Simulation summary

## hexagonal LaIr3Si2 [#191], in the LaIr3Ge2 lattice
PET-MAD-S 1.6 (machine-learned potential) results
remark: without LO-TO splitting
highest zone-center phonon: 328 cm⁻¹

## WMoS3Se [P3m1], +1.6% biaxial strain in the (0001) plane, other dimensions held
PBEsol0 results
calculated band gap: 1.50 eV

## Zr3NbMo2N6 [Cm]
PET-MAD-S 1.6 (machine-learned potential) results
shear modulus (Hill average): 150.9 GPa
Young's modulus (Hill average): 377.5 GPa
Poisson's ratio (Hill average): 0.251
longitudinal speed of sound in a polycrystal: 7.652 km/s
transverse speed of sound in a polycrystal: 4.412 km/s
elastic Debye temperature: 646.7 K

## trigonal Ge7Si5 [#156]
SevenNet-l3i5 (machine-learned potential) results
lowest optical phonon at the zone centre (negative if imaginary): 41.51 cm⁻¹

## TaSbBr, nanosheet
MACE-MPA-0 (machine-learned potential) results
remark: without LO-TO splitting
highest zone-center phonon: 146 cm⁻¹

## hexagonal ZrN [#194]
revPBE results
remark: doubtful
mean Fermi velocity: 4.573 10⁵ m/s

## Ti3Cu2Al [Pmmn], +0.8% uniaxial strain along [010]
DFT (LDA) results
volume: 14.1 Å³ per atom

## berlinite (AlPO4) [#154], uniaxially strained by -1.5% along [11-20]
DFT-PBEsol results
mean transverse strain: 0.200 %

## monoclinic NbS2Cl2 [#12], under uniaxial strain of -3.6% in the [001] direction, other dimensions fixed
PBE+D3(BJ) results
hole mass (harmonic mean over directions): 1.919 m_e
energy relative to the unstrained cell: 3.373 meV/atom
uniaxial stress, positive in tension: -1.265 GPa

## K2PdC2 [P-3m1], -1.2% uniaxial strain along [0001]
DFT-PBE results
lowest optical phonon at the zone centre (negative if imaginary): 53.02 cm⁻¹

## BaSrTi2O6 [P4/mmm], +3% shear strain between [110] and [001]
DFT-r2SCAN results
remark: doubtful: the result may have an error that comes from the set-up or the analysis
electron effective mass: 0.63 electron masses

## tetragonal W8CoNiSi2 [#89]
DFT (LDA) results
remark: doubtful: it includes the strain energy of another functional's geometry
formation energy: -0.15 eV per atom

## trigonal Pb2CdS3 [#164]
PET-MAD-S 1.6 (machine-learned potential) results
bulk modulus: 62 GPa

## In3Ga2Sb5 [Cm], +2.4% uniaxial strain along [100]
PET-MAD-S 1.6+D3(BJ) (machine-learned potential) results
volume: 32.3 Å³ per atom

## SiGe [Imm2]
rSCAN results
volume: 21.4 Å³ per atom

## orthorhombic SnSi3CGe3 [#25]
rSCAN results
remark: doubtful: it includes the strain energy of another functional's geometry
formation energy: 0.27 eV per atom

## TiSnF8, nanosheet, in-plane strain: -1%, biaxial
DFT-PBEsol results
ionization energy: 10.39 eV

## trigonal ZrTaCN [#156], (0001)-plane biaxial strain: -0.5%
r2SCAN+rVV10 results
density of states within about 0.2 eV of the Fermi level: 0.203 states/eV per atom
mean Fermi velocity: 5.440 10⁵ m/s

## InGa7Se7S [P3m1], +1.5% shear strain between [1-100] and [0001]
PBE+D3(BJ) results
electron effective mass: 0.12 electron masses

## SrB6 [Pm-3m]
DFT-r2SCAN results
longitudinal speed of sound in a polycrystal: 9.533 km/s
transverse speed of sound in a polycrystal: 5.896 km/s
elastic Debye temperature: 883.9 K
measured: Debye temperature = 889 K

## Cd2AsCl [R3m], +1.2% biaxial strain in the (0001) plane
DFT-PBEsol results
strain normal to the (0001) plane: -1.150 %

## rhombohedral LuOF [#166]
DFT-PBEsol results
volume: 12.3 Å³ per atom

## hexagonal WS3 [#191]
rVV10 results
density of states within about 0.4 eV of the Fermi level: 0.540 states/eV per atom

## Ga4Al2P3As3 [P3m1]
PET-OMat-S+D3(BJ) (machine-learned potential) results
shear modulus (Hill average): 42.68 GPa
Young's modulus (Hill average): 107.5 GPa
elastic constant C11: 136.0 GPa
elastic constant C12: 51.04 GPa
elastic constant C13: 33.52 GPa
elastic constant C33: 162.0 GPa